crystal; system; functional; remark; Arrhenius activation energy E_a with the adsorbed state as initial state, T = 250 °C [eV]; log10 of the rate constant from the adsorbed state in s⁻¹ at 250 °C; log10 of the back-reaction rate constant in s⁻¹ at 250 °C; decadic logarithm of the reaction probability per incident molecule at 250 °C
amorphous SiO2 with 4.1 OH per nm²; "reaction [CO2]H* + RuO4 → [CO2]ORuO2(OH)* at a full inhibitor layer of HCOOH (bound by HCOOH + OH* → CHO2* + H2O; 4.1 per nm²), less one molecule per cell,, 1.45 nm² cell, gas at 10 Pa"; transition-state theory on optB88-vdW//r2SCAN+rVV10; "not checked against measurements; one patch of a glass that a learned potential made; the reference layer relaxed to a lower form; the slab has a lower form; with estimated vibrations"; 0.74; 4.6; -2.7; -4.6